Relaxed structures from a DFT study of an N vacancy near the interface of SiO2 on the polar faces of Al0.25Ga0.75N

They can include metastable forms and reference structures, such as a clean host or a free molecule. Learned potentials proposed many of the starting structures, and made any amorphous part.

A periodic cell (Al20Ga59H6N74O73Si33, charge -1), relaxed in r2SCAN:
265
Lattice="11.4786 0 0 -0.4415 11.4701 0 0.8757 -0.6175 24.9292" pbc="T T T"
N 2.272 8.825 0.416
N 8.465 7.168 0.489
N 4.59 11.042 0.564
N 9.369 4.141 0.658
N 6.213 4.875 0.721
N 3.267 5.699 0.694
N 0.128 6.43 0.672
N 5.397 7.908 0.664
N 1.843 0.396 0.836
N 7.19 1.885 0.843
N 1.002 3.376 0.823
N 10.726 9.547 0.815
N 7.748 10.303 0.813
N 10.341 1.12 0.909
N 4.1 2.679 0.931
Ga 7.998 5.389 1.243
Ga 1.89 7.012 1.242
Ga 10.264 7.695 1.218
Ga 4.064 9.276 1.197
Ga 6.758 0.067 1.334
Ga 3.709 0.83 1.292
Ga 11.122 4.682 1.315
Ga 7.185 8.498 1.299
Al 1.022 10.047 1.262
Al 0.562 1.639 1.441
Ga 8.975 2.377 1.387
Ga 2.754 3.957 1.408
Al 4.989 6.152 1.361
Al 9.451 10.837 1.407
Ga 5.876 3.151 1.483
N 7.991 5.425 3.224
N 1.937 6.988 3.227
N 10.235 7.698 3.187
N 7.117 8.464 3.237
N 4.069 9.202 3.194
N 1.065 9.962 3.174
N 6.732 0.07 3.277
N 3.688 0.834 3.259
N 0.59 1.627 3.3
N 8.927 2.388 3.324
N 2.772 3.976 3.336
N 11.13 4.67 3.256
N 4.969 6.193 3.26
N 9.402 10.775 3.276
N 5.867 3.184 3.39
Ga 10.739 9.482 3.835
Ga 1.914 0.309 3.863
Ga 10.279 1.107 3.901
Ga 4.082 2.632 3.94
Ga 0.996 3.422 3.931
Ga 9.352 4.189 3.91
Al 6.276 4.947 3.918
Al 3.223 5.722 3.898
Ga 0.126 6.459 3.855
Ga 8.472 7.198 3.873
Al 5.382 7.963 3.854
Al 2.344 8.735 3.859
Ga 7.617 10.255 3.895
Ga 4.53 10.999 3.902
Ga 7.163 1.856 3.959
N 1.896 0.318 5.802
N 10.26 1.097 5.824
N 6.273 4.933 5.81
N 3.187 5.721 5.797
N 0.143 6.426 5.821
N 8.469 7.214 5.817
N 5.364 7.995 5.76
N 2.361 8.706 5.777
N 10.717 9.486 5.774
N 7.566 10.285 5.84
N 7.134 1.815 5.889
N 4.068 2.619 5.872
N 0.956 3.434 5.854
N 9.396 4.193 5.851
N 4.547 10.979 5.859
Ga 0.56 1.61 6.43
Ga 8.922 2.379 6.447
Al 11.136 4.674 6.442
Al 1.885 6.951 6.407
Ga 10.25 7.709 6.423
Al 4.094 9.228 6.439
Ga 1.006 9.999 6.413
Ga 9.373 10.765 6.408
Al 6.708 0.061 6.468
Ga 3.661 0.817 6.492
Ga 5.836 3.151 6.528
Ga 2.745 3.922 6.48
Ga 8.026 5.432 6.51
Ga 4.962 6.211 6.502
Ga 7.127 8.479 6.477
N 0.579 1.577 8.347
N 11.126 4.65 8.322
N 1.884 6.926 8.303
N 9.361 10.758 8.33
N 6.69 0.071 8.354
N 3.633 0.841 8.443
N 8.907 2.368 8.36
N 2.777 3.87 8.416
N 10.21 7.721 8.358
N 7.082 8.449 8.429
N 4.127 9.2 8.352
N 0.996 10.046 8.359
N 5.799 3.175 8.482
N 7.973 5.408 8.455
N 5.008 6.2 8.483
Ga 10.251 1.089 8.935
Ga 0.072 6.444 8.93
Ga 2.327 8.73 8.887
Al 1.878 0.352 8.978
Ga 7.149 1.844 9.05
Ga 0.98 3.37 9.023
Ga 9.358 4.144 9.02
Ga 10.676 9.5 8.978
Ga 7.583 10.262 8.986
Ga 4.516 11.006 9.048
Al 4.056 2.608 9.086
Ga 3.225 5.649 9.056
Ga 8.452 7.202 9.088
Al 5.375 7.961 9.129
Al 6.265 4.908 9.159
N 1.748 0.342 10.807
N 10.197 1.118 10.833
N 11.585 6.485 10.848
N 2.291 8.713 10.838
N 4.029 2.665 10.919
N 9.375 4.095 10.937
N 7.629 10.258 10.879
N 7.197 1.824 10.979
N 0.932 3.298 10.957
N 3.15 5.73 11.035
N 8.473 7.204 11.028
N 10.674 9.507 10.957
O 4.629 10.791 10.979
N 6.284 4.907 11.117
N 5.314 7.996 11.079
Al 1.822 6.965 11.223
Ga 0.989 10.058 11.234
Al 0.467 1.512 11.466
Al 8.942 2.354 11.536
Ga 11.158 4.659 11.511
Ga 9.359 10.821 11.452
Ga 5.781 3.036 11.596
Ga 7.155 8.513 11.625
Ga 2.702 3.861 11.675
Ga 8.115 5.39 11.703
Ga 10.253 7.714 11.705
Al 3.947 9.221 11.67
Ga 6.804 0.08 11.812
Ga 4.937 6.186 11.82
Ga 3.47 0.991 12.244
O 11.653 0.986 13.103
O 5.601 2.161 13.22
O 9.242 2.187 13.244
H 2.61 3.926 13.199
O 11.399 5.178 13.235
H 10.453 7.879 13.216
O 3.116 9.156 13.233
O 8.721 5.353 13.419
O 7.34 8.985 13.401
O 8.993 11.102 13.602
O 4.95 6.203 13.667
Si 7.349 10.552 13.778
Si 10.261 1.128 13.897
Si 10.124 5.284 14.204
Si 5.394 2.532 14.758
Si 3.228 9.278 14.847
O 3.864 2.969 15.043
O 6.5 3.696 15.013
O 4.201 10.549 15.038
O 10.242 4.033 15.227
Si 4.352 6.41 15.151
O 10.21 6.578 15.225
O 3.034 5.437 15.329
O 6.84 10.791 15.297
O 10.686 1.493 15.423
O 3.867 7.925 15.402
O 1.27 3.308 15.648
O 1.869 9.475 15.749
O 5.713 1.332 15.799
Si 2.781 3.899 15.792
Si 5.822 -0.266 15.904
Si 11.186 2.967 15.957
O 7.984 5.551 16.132
Si 7.338 4.06 16.322
O 5.371 6.244 16.433
Si 9.127 6.69 16.402
O 8.7 8.266 16.574
O 10.942 9.712 16.698
O 8.365 2.912 16.811
Si 1.011 9.4 17.128
O 3.143 3.847 17.357
Si 9.501 9.415 17.4
O 5.17 10.666 17.404
O 10.846 3.02 17.559
O 6.276 4.123 17.558
O 8.576 10.727 17.692
Si 5.818 5.641 17.878
O 9.695 6.281 17.87
O 1.09 7.963 17.931
Si 9.319 2.923 18.13
O 1.535 10.548 18.182
Si 3.238 4.638 18.742
O 7.118 6.264 18.68
O 1.941 5.586 18.918
O 4.536 5.613 18.854
O 9.91 8.907 18.89
Si 5.513 -0.381 18.96
O 9.141 1.565 18.975
Si 8.657 5.778 19.015
Si 8.571 0.062 19.059
O 4.548 0.92 19.108
O 8.871 4.165 19.09
O 6.999 0.096 19.337
Si 1.484 7.096 19.265
Si 1.764 -0.366 19.703
O 3.405 3.444 19.802
O 4.573 9.774 19.798
O 2.143 1.19 19.914
O 2.735 7.853 19.954
Si 3.619 1.871 20.056
O 11.271 10.87 20.131
Si 10.051 9.828 20.219
O 11.744 6.881 20.341
O 8.743 10.753 20.347
O 9.092 6.458 20.408
Si 3.368 9.143 20.694
O 2.234 10.294 20.765
Si 10.365 7.127 21.143
O 10.228 8.724 21.367
O 4.349 1.9 21.493
O 5.76 -0.274 22.083
O 3.672 8.674 22.23
Si 5.237 1.15 22.588
O 10.229 6.484 22.666
O 6.161 8.618 23.14
O 5.336 4.16 23.214
O 1.571 7.295 23.194
O 8.772 4.096 23.342
O 11.489 4.222 23.265
O 2.739 4.698 23.311
O 6.443 1.917 23.36
O 10.163 1.895 23.357
O 7.42 6.246 23.375
O 8.179 -0.574 23.539
O 1.523 0.867 23.465
O 4.688 6.585 23.505
O 8.74 8.323 23.519
Si 2.697 8.377 23.516
Ga 5.994 10.351 23.517
Ga 1.167 5.56 23.649
O 1.988 9.855 23.626
O 10.315 10.346 23.606
O 4.103 0.655 23.717
Ga 7.011 3.703 23.709
Si 8.975 6.743 23.679
Si 10.191 3.441 23.771
Si 4.191 5.059 23.821
Si 6.155 7.214 23.815
Ga 11.259 0.587 23.863
Si 2.692 -0.066 24.006
Si 8.841 9.847 23.973
H 8.024 1.239 24.747
H 1.907 2.747 24.727
H 11.548 9.017 24.723
H 5.066 2.108 24.848

A periodic cell (Al20Ga59H6N74O73Si33, charge -3), relaxed in r2SCAN:
265
Lattice="11.4786 0 0 -0.4415 11.4701 0 0.8757 -0.6175 24.9292" pbc="T T T"
N 2.28 8.85 0.391
N 8.472 7.194 0.482
N 4.603 11.065 0.536
N 9.381 4.17 0.625
N 0.137 6.454 0.648
N 5.407 7.937 0.638
N 6.223 4.904 0.689
N 3.277 5.725 0.669
N 1.853 0.421 0.807
N 7.201 1.916 0.807
N 1.014 3.404 0.793
N 10.739 9.572 0.784
N 7.766 10.333 0.785
N 10.357 1.145 0.87
N 4.108 2.708 0.895
Ga 8.008 5.412 1.234
Ga 1.899 7.037 1.232
Ga 10.277 7.722 1.21
Ga 4.074 9.302 1.185
Al 1.033 10.073 1.248
Ga 6.773 0.098 1.31
Ga 3.721 0.859 1.27
Ga 11.133 4.708 1.302
Al 4.999 6.18 1.344
Ga 7.194 8.528 1.288
Al 0.576 1.668 1.419
Ga 8.99 2.404 1.357
Ga 2.763 3.984 1.396
Al 9.47 10.864 1.386
Ga 5.883 3.181 1.456
N 1.082 9.993 3.144
N 6.751 0.107 3.24
N 3.701 0.869 3.222
N 11.147 4.704 3.232
N 8.003 5.457 3.199
N 4.98 6.229 3.233
N 1.952 7.023 3.202
N 10.251 7.729 3.164
N 7.129 8.494 3.212
N 4.082 9.234 3.161
N 9.426 10.808 3.241
N 0.608 1.663 3.268
N 8.95 2.425 3.282
N 2.784 4.012 3.313
N 5.875 3.226 3.353
Al 5.392 7.999 3.846
Ga 10.759 9.513 3.828
Ga 1.928 0.341 3.852
Ga 10.3 1.141 3.883
Ga 7.182 1.902 3.921
Ga 4.093 2.664 3.927
Ga 1.01 3.453 3.927
Ga 9.37 4.225 3.896
Al 6.286 4.988 3.906
Al 3.237 5.758 3.894
Ga 0.143 6.493 3.854
Ga 8.488 7.232 3.866
Al 2.36 8.771 3.853
Ga 7.641 10.286 3.867
Ga 4.544 11.034 3.878
N 5.373 8.039 5.738
N 10.744 9.518 5.747
N 1.911 0.349 5.77
N 10.284 1.135 5.79
N 7.158 1.879 5.829
N 4.076 2.655 5.844
N 0.972 3.469 5.84
N 9.418 4.24 5.821
N 6.281 4.986 5.787
N 3.202 5.763 5.781
N 0.166 6.466 5.8
N 8.488 7.251 5.796
N 2.384 8.748 5.752
N 7.599 10.313 5.787
N 4.572 11.022 5.809
Al 6.747 0.11 6.393
Ga 0.584 1.636 6.435
Ga 8.95 2.421 6.42
Al 11.157 4.719 6.442
Al 1.907 7.002 6.42
Ga 10.273 7.75 6.434
Ga 1.028 10.032 6.431
Ga 9.404 10.798 6.395
Ga 3.676 0.839 6.487
Ga 5.844 3.199 6.497
Ga 2.761 3.966 6.482
Ga 8.039 5.471 6.502
Ga 4.969 6.265 6.518
Ga 7.137 8.516 6.462
Al 4.111 9.284 6.451
N 6.806 0.152 8.221
N 0.598 1.6 8.339
N 8.95 2.432 8.316
N 11.147 4.696 8.311
N 1.905 6.98 8.295
N 10.233 7.759 8.348
N 4.152 9.279 8.335
N 1.017 10.082 8.343
N 9.413 10.792 8.296
N 3.644 0.86 8.403
N 5.795 3.234 8.435
N 2.793 3.916 8.408
N 7.977 5.444 8.433
N 7.087 8.483 8.399
N 5.008 6.265 8.493
Ga 10.265 1.122 8.922
Ga 0.107 6.497 8.947
Ga 7.629 10.3 8.906
Al 1.891 0.35 9.029
Ga 7.181 1.922 8.964
Al 4.056 2.613 9.033
Ga 0.993 3.398 9.018
Ga 9.379 4.195 9.013
Ga 2.352 8.809 8.983
Ga 10.736 9.545 9.046
Ga 3.218 5.707 9.088
Ga 8.469 7.246 9.073
Ga 4.65 11.096 9.117
Al 6.26 4.962 9.151
Al 5.356 8.052 9.151
N 1.771 0.413 10.846
N 10.187 1.153 10.819
N 2.325 8.69 10.847
N 7.591 10.293 10.803
N 7.196 1.912 10.884
N 4.01 2.55 10.87
N 0.922 3.348 10.939
N 9.372 4.129 10.924
N 11.595 6.515 10.861
N 10.606 9.545 10.94
N 8.447 7.212 10.995
N 6.246 4.941 11.105
N 3.142 5.699 11.076
N 5.287 8.107 11.119
Ga 6.561 0.069 11.239
Al 1.835 7.009 11.285
Ga 9.318 10.839 11.402
Al 0.47 1.562 11.455
Al 8.916 2.38 11.515
Ga 11.158 4.708 11.496
Ga 5.746 3.042 11.553
Ga 7.156 8.55 11.597
Ga 3.556 0.554 11.667
Ga 2.712 3.789 11.664
Ga 8.099 5.415 11.687
Ga 10.24 7.789 11.679
Ga 4.912 6.239 11.848
Al 3.772 9.196 11.852
Ga 0.863 10.114 12.096
O 6.689 -0.248 13.041
O 11.592 1.187 13.118
O 9.139 2.225 13.238
O 5.432 2.26 13.168
H 2.67 3.753 13.196
H 10.36 7.778 13.203
O 11.365 5.13 13.254
O 8.669 5.307 13.425
O 3.168 8.615 13.39
O 7.553 8.911 13.356
O 9.379 -0.323 13.607
O 4.981 6.209 13.717
Si 7.386 10.427 13.846
Si 10.176 1.174 13.874
Si 10.079 5.244 14.195
Si 5.349 2.399 14.731
Si 3.205 9.016 14.945
O 4.172 10.306 15.037
O 6.425 3.569 15.099
O 3.818 2.722 15.173
Si 4.367 6.287 15.201
O 10.149 6.529 15.24
O 10.214 4.012 15.256
O 3.085 5.257 15.296
O 10.586 1.465 15.431
O 6.871 10.49 15.396
O 5.764 1.122 15.638
O 1.235 3.221 15.665
O 3.816 7.731 15.687
Si 2.764 3.752 15.805
O 1.835 9.327 15.8
Si 5.384 11.002 15.831
Si 11.141 2.915 15.955
O 7.958 5.428 16.191
Si 7.297 3.938 16.373
Si 9.079 6.595 16.424
O 5.406 6.058 16.463
O 8.627 8.165 16.624
O 10.884 9.613 16.711
O 8.348 2.805 16.848
Si 0.953 9.317 17.143
O 3.086 3.774 17.387
Si 9.443 9.327 17.409
O 5.11 10.599 17.38
O 10.833 2.957 17.573
O 6.285 3.992 17.661
O 8.545 10.656 17.708
Si 5.816 5.515 17.932
O 9.675 6.204 17.892
O 1.031 7.909 17.995
Si 9.316 2.841 18.152
O 1.462 10.498 18.175
O 7.104 6.161 18.742
Si 3.199 4.575 18.754
Si 5.468 -0.413 18.912
O 1.914 5.534 18.937
O 4.516 5.524 18.886
O 9.858 8.836 18.908
O 9.144 1.486 19.009
Si 8.654 5.692 19.043
Si 8.53 0 19.059
O 4.503 0.89 19.069
O 8.878 4.081 19.125
O 6.953 0.068 19.303
Si 1.474 7.041 19.297
Si 1.703 -0.424 19.694
O 3.331 3.389 19.829
O 4.528 9.765 19.791
O 2.112 1.12 19.93
Si 3.583 1.818 20.043
O 2.747 7.783 19.965
O 11.203 10.841 20.122
Si 10 9.777 20.218
O 9.102 6.383 20.431
O 11.754 6.824 20.394
O 8.673 10.674 20.357
Si 3.341 9.105 20.681
O 2.157 10.205 20.745
Si 10.361 7.084 21.156
O 10.218 8.682 21.366
O 4.352 1.864 21.459
O 5.777 -0.278 22.065
O 3.673 8.676 22.221
Si 5.254 1.146 22.561
O 10.234 6.479 22.69
O 6.177 8.628 23.102
O 5.335 4.165 23.193
O 11.504 4.234 23.228
O 1.568 7.319 23.181
O 6.458 1.932 23.314
O 10.184 1.914 23.323
O 8.777 4.094 23.303
O 2.748 4.726 23.285
O 1.542 0.886 23.423
O 7.432 6.261 23.363
O 8.189 -0.558 23.51
O 4.707 6.596 23.477
O 8.747 8.343 23.504
Si 2.696 8.396 23.509
Ga 6.007 10.356 23.506
Ga 1.171 5.58 23.634
O 1.994 9.878 23.596
O 10.323 10.369 23.555
O 4.12 0.664 23.693
Si 10.202 3.46 23.742
Ga 7.017 3.72 23.687
Si 8.979 6.767 23.686
Ga 11.279 0.606 23.833
Si 4.199 5.077 23.804
Si 6.166 7.232 23.797
Si 2.704 -0.046 23.984
Si 8.856 9.871 23.951
H 8.035 1.269 24.711
H 1.92 2.781 24.698
H 11.565 9.035 24.692
H 5.062 2.142 24.812

A periodic cell (Al20Ga59H6N74O73Si33, charge -3), relaxed in r2SCAN:
265
Lattice="11.4786 0 0 -0.4415 11.4701 0 0.8757 -0.6175 24.9292" pbc="T T T"
N 2.245 8.851 0.393
N 8.439 7.194 0.484
N 4.571 11.062 0.529
N 9.343 4.169 0.625
N 0.1 6.456 0.643
N 5.377 7.936 0.632
N 6.192 4.905 0.685
N 3.245 5.728 0.656
N 1.814 0.422 0.809
N 7.168 1.913 0.806
N 0.973 3.405 0.784
N 10.694 9.569 0.788
N 7.73 10.332 0.785
N 10.317 1.144 0.872
N 4.074 2.709 0.889
Ga 7.975 5.413 1.236
Ga 1.863 7.034 1.225
Ga 10.24 7.721 1.216
Ga 4.041 9.3 1.178
Al 0.989 10.071 1.24
Ga 6.738 0.096 1.309
Ga 3.686 0.858 1.258
Ga 11.095 4.709 1.299
Al 4.966 6.179 1.337
Ga 7.162 8.528 1.29
Al 0.534 1.671 1.414
Ga 8.953 2.404 1.364
Ga 5.852 3.18 1.45
Ga 2.725 3.987 1.377
Al 9.429 10.864 1.395
N 1.032 9.983 3.134
N 6.712 0.1 3.238
N 3.662 0.865 3.211
N 11.104 4.699 3.229
N 7.968 5.455 3.203
N 4.944 6.221 3.224
N 1.909 7.012 3.193
N 10.21 7.725 3.173
N 7.094 8.492 3.213
N 4.042 9.225 3.154
N 0.558 1.663 3.261
N 8.909 2.419 3.29
N 5.849 3.222 3.345
N 2.741 4.013 3.292
N 9.379 10.803 3.252
Ga 1.879 0.334 3.821
Al 5.359 7.989 3.837
Al 2.314 8.76 3.833
Ga 10.712 9.509 3.837
Ga 10.255 1.135 3.892
Ga 7.142 1.889 3.932
Ga 4.059 2.672 3.896
Ga 0.972 3.451 3.916
Ga 9.33 4.218 3.904
Al 6.252 4.982 3.907
Al 3.2 5.752 3.883
Ga 0.102 6.485 3.854
Ga 8.446 7.228 3.876
Ga 7.593 10.285 3.887
Ga 4.506 11.027 3.868
N 1.847 0.334 5.732
N 5.345 8.021 5.723
N 2.326 8.727 5.728
N 10.233 1.121 5.802
N 7.114 1.853 5.841
N 4.049 2.676 5.801
N 0.933 3.46 5.827
N 9.375 4.225 5.832
N 6.253 4.979 5.788
N 3.165 5.755 5.769
N 0.118 6.448 5.805
N 8.443 7.245 5.809
N 10.685 9.51 5.764
N 7.539 10.312 5.815
N 4.519 11.005 5.796
Al 6.673 0.1 6.444
Ga 3.618 0.86 6.399
Ga 0.541 1.631 6.417
Ga 8.899 2.406 6.44
Al 11.117 4.695 6.45
Al 1.865 6.98 6.408
Ga 10.226 7.73 6.433
Al 4.06 9.25 6.409
Ga 0.989 10.021 6.401
Ga 9.339 10.793 6.42
Ga 5.816 3.188 6.496
Ga 2.725 3.957 6.469
Ga 8.003 5.462 6.52
Ga 4.933 6.253 6.516
Ga 7.091 8.512 6.484
N 6.669 0.134 8.291
N 3.543 0.935 8.264
N 0.553 1.594 8.32
N 8.905 2.405 8.336
N 11.112 4.661 8.321
N 1.854 6.938 8.288
N 4.081 9.175 8.266
N 0.981 10.059 8.33
N 9.328 10.781 8.339
N 5.789 3.225 8.425
N 2.753 3.913 8.393
N 10.186 7.733 8.36
N 7.043 8.484 8.431
N 7.96 5.44 8.459
N 4.98 6.238 8.491
Al 1.884 0.375 8.944
Ga 10.241 1.128 8.93
Ga 0.062 6.455 8.949
Ga 2.319 8.739 8.917
Ga 7.136 1.893 9.04
Al 4.044 2.614 8.993
Ga 0.974 3.372 9.033
Ga 9.347 4.163 9.046
Ga 10.671 9.517 8.961
Ga 7.499 10.321 8.978
Ga 3.194 5.676 9.089
Ga 8.416 7.243 9.111
Al 5.312 8.029 9.147
Ga 4.406 11.063 9.087
Al 6.239 4.946 9.156
N 1.772 0.349 10.768
N 10.232 1.138 10.834
N 4.07 2.586 10.807
N 2.154 8.607 10.846
N 7.3 2.032 10.942
N 11.538 6.453 10.862
N 10.653 9.523 10.932
N 7.537 10.35 10.887
N 0.942 3.274 10.97
N 9.397 4.128 10.961
N 8.422 7.258 11.049
N 6.26 4.974 11.104
N 3.131 5.686 11.079
N 5.232 8.096 11.12
Ga 1 10.082 11.238
Al 1.765 6.89 11.327
Ga 9.315 10.834 11.287
Ga 4.276 0.101 11.382
Al 0.522 1.474 11.507
Ga 5.763 3.069 11.539
Ga 11.174 4.643 11.527
Al 9.006 2.38 11.604
Ga 6.643 0.3 11.657
Ga 2.765 3.692 11.667
Ga 8.102 5.416 11.704
Ga 10.224 7.741 11.698
Ga 7.096 8.615 11.676
Ga 4.915 6.233 11.832
Al 3.684 9.162 11.842
O 11.74 0.853 13.127
O 5.449 2.364 13.185
H 2.696 3.749 13.198
H 10.476 7.869 13.205
O 7.291 0.197 13.35
O 9.442 2.125 13.278
O 11.416 5.144 13.269
O 8.724 5.303 13.432
O 2.886 8.651 13.373
O 7.537 9.027 13.413
O 5.037 6.284 13.701
Si 10.389 1.03 14
Si 7.601 10.489 14.096
O 9.194 11.017 14.119
Si 10.128 5.249 14.217
Si 5.386 2.42 14.748
Si 3.181 9.052 14.909
O 4.207 10.305 14.899
O 6.473 3.576 15.136
O 3.864 2.76 15.218
Si 4.429 6.347 15.187
O 10.19 6.554 15.237
O 10.259 4.035 15.293
O 3.161 5.313 15.279
O 10.852 1.506 15.493
O 5.765 1.109 15.625
O 3.86 7.793 15.628
O 6.837 10.394 15.555
O 1.303 3.364 15.733
Si 2.848 3.828 15.836
O 1.88 9.405 15.841
Si 5.35 10.987 15.824
Si 11.232 2.991 16.016
O 8 5.462 16.193
Si 7.341 3.973 16.398
Si 9.126 6.625 16.428
O 5.447 6.133 16.471
O 8.683 8.198 16.62
O 10.934 9.64 16.706
O 8.394 2.842 16.871
Si 0.99 9.362 17.177
O 3.192 3.873 17.409
Si 9.494 9.366 17.401
O 4.911 10.62 17.352
O 10.873 3.024 17.626
O 6.325 4.057 17.68
O 8.622 10.711 17.682
Si 5.857 5.583 17.938
O 9.72 6.234 17.897
O 1.069 7.944 18.006
Si 9.35 2.884 18.182
O 1.466 10.539 18.224
O 7.15 6.232 18.733
Si 3.26 4.649 18.79
Si 5.43 -0.382 18.882
O 4.573 5.604 18.918
O 9.902 8.883 18.906
Si 8.541 0.029 19.02
O 9.149 1.522 19.023
O 1.961 5.589 18.974
Si 8.687 5.737 19.047
O 4.516 0.949 19.103
O 8.897 4.126 19.148
O 6.953 0.059 19.17
Si 1.492 7.089 19.324
Si 1.698 -0.361 19.732
O 4.522 9.817 19.808
O 2.105 1.19 19.931
O 3.37 3.45 19.853
O 2.739 7.853 20.008
Si 3.582 1.873 20.063
Si 10 9.82 20.224
O 11.199 10.897 20.164
O 8.654 10.696 20.33
O 9.116 6.43 20.438
O 11.76 6.865 20.405
Si 3.339 9.175 20.715
O 2.167 10.29 20.789
Si 10.369 7.127 21.171
O 10.213 8.723 21.373
O 4.312 1.893 21.499
O 5.775 -0.253 22.053
O 3.662 8.737 22.257
Si 5.226 1.152 22.574
O 10.232 6.505 22.701
O 6.164 8.631 23.093
O 5.315 4.185 23.178
O 11.474 4.234 23.23
O 1.561 7.313 23.165
O 6.418 1.942 23.339
O 10.151 1.916 23.32
O 8.75 4.102 23.297
O 2.72 4.729 23.275
O 1.51 0.89 23.425
O 7.411 6.266 23.357
O 8.162 -0.553 23.51
O 4.678 6.609 23.468
O 8.725 8.347 23.503
Si 2.667 8.405 23.518
Ga 5.979 10.359 23.497
Ga 1.141 5.582 23.629
O 1.927 9.87 23.617
O 10.294 10.373 23.56
O 4.094 0.628 23.694
Si 10.171 3.461 23.742
Ga 6.989 3.732 23.686
Si 8.958 6.772 23.685
Ga 11.244 0.609 23.836
Si 4.172 5.087 23.79
Si 6.142 7.237 23.789
Si 2.663 -0.052 23.985
Si 8.826 9.874 23.952
H 8.006 1.266 24.711
H 1.873 2.781 24.688
H 11.513 9.036 24.696
H 5.043 2.145 24.807
